With vdW-DF-cx, we obtain for ZrTe2 (P-3m1, No. 164) a cell volume per atom of 28.9 Å³/atom.